Calculated properties

## a single W adatom on two layers of pseudomorphic Cu on Rh(111)
RPBE results
remark: not checked against measurements; the adatom is metastable, as it's lower once it enters or rearranges the surface; it's partly embedded in the top layer; functionals disagree on its spin; the added element's arrangement is assumed
adatom migration barrier for hopping in the most favorable direction: 0.053 eV
activation energy for adatom exchange with a surface atom: 0.254 eV

## a single Sb adatom on bare TiN(111), ending in Ti
RPBE results
remark: the same calculation in r2SCAN+rVV10 missed its lab check on barriers; the program warned about an electronic state; the slab's magnetism may be an artefact
adatom migration barrier for hopping in the most favorable direction: 0.093 eV

## isolated Zn atom adsorbed on the basal plane of single-layer 1T-SnS2
HSE06//r²SCAN+rVV10 results
remark: the same calculation in r2SCAN+rVV10 missed its lab check on barriers
adatom migration barrier for hopping in the most favorable direction: 1.066 eV

## isolated Bi_ad on H:Si(100)-(2×1) (one Si–H bond per dimer atom)
DFT-PBEsol results
remark: the same calculation in r2SCAN+rVV10 missed its lab check on barriers
adatom migration barrier for hopping in the most favorable direction: 1.566 eV

## a single Ge adatom on bare cubic TaN(100), distorted
RPBE results
remark: the same calculation in r2SCAN+rVV10 missed its lab check on barriers; a soft, vacancy-free slab, unlike the real crystal
adatom migration barrier for hopping in the most favorable direction: 0.843 eV

## In_1 on monolayer MoTe2
DFT-PBEsol results
remark: the same calculation in r2SCAN+rVV10 missed its lab check on barriers; the program warned about an electronic state
adatom migration barrier for hopping in the most favorable direction: 0.120 eV

## isolated Zr adatom on W(211)
r²SCAN+rVV10 results
remark: this method missed its lab check on barriers; the program warned about an electronic state; the slab's magnetism may be an artefact
adatom migration barrier for hopping in the most favorable direction: 0.564 eV
second-lowest directional hopping barrier for surface diffusion: 2.795 eV
activation energy for adatom exchange with a surface atom: 2.361 eV

## single Mo adatom on Al(111) with Pd in a quarter of its top layer
RPBE results
remark: not checked against measurements; the adatom is partly embedded, or the surface buckles under it; functionals disagree on its spin; the added element's arrangement is assumed
adatom migration barrier for hopping in the most favorable direction: 0.900 eV
activation energy for adatom exchange with a surface atom: 0.061 eV

## Ti adatom on monolayer MoS2, biaxial tensile strain ε = 1.5%, single-adatom limit
r²SCAN+rVV10 results
remark: this method missed its lab check on barriers; the adatom is metastable, as it's lower once it enters or rearranges the surface; it may sink or react before it hops; may depend on the cell and k-mesh; functionals disagree on its spin
adatom migration barrier for hopping in the most favorable direction: 0.495 eV

## isolated H atom adsorbed on the basal plane of single-layer 1T-PtSe2
rev-vdW-DF2 results
remark: the same calculation in r2SCAN+rVV10 missed its lab check on barriers
adatom migration barrier for hopping in the most favorable direction: 0.514 eV

## a single Sn adatom on Cu(111)
RPBE results
remark: the same calculation in r2SCAN+rVV10 missed its lab check on barriers
adatom migration barrier for hopping in the most favorable direction: 0.044 eV

## a single Pd adatom on Ru(10-10)
r²SCAN+rVV10 results
remark: this method missed its lab check on barriers; the slab's magnetism may be an artefact
adatom migration barrier for hopping in the most favorable direction: 0.339 eV
second-lowest directional hopping barrier for surface diffusion: 1.196 eV

## isolated In adatom on Ir(111)
RPBE results
remark: the same calculation in r2SCAN+rVV10 missed its lab check on barriers
adatom migration barrier for hopping in the most favorable direction: 0.030 eV

## a single Si adatom on monolayer 1T-HfSe2
DFT-PBEsol results
remark: the same calculation in r2SCAN+rVV10 missed its lab check on barriers
adatom migration barrier for hopping in the most favorable direction: 0.606 eV

## a single Co adatom on monolayer WS2 under 3% of biaxial tension
HSE06//r²SCAN+rVV10 results
remark: the same calculation in r2SCAN+rVV10 missed its lab check on barriers
adatom migration barrier for hopping in the most favorable direction: 0.614 eV

## single molybdenum adatom on the (111) surface of platinum with quarter-monolayer nitrogen coverage
r²SCAN+rVV10 results
remark: not checked against measurements; the adatom is metastable, as it's lower once it enters or rearranges the surface; it may sink or react before it hops; the program warned about an electronic state; the added element's arrangement is assumed
adatom migration barrier for hopping in the most favorable direction: 0.912 eV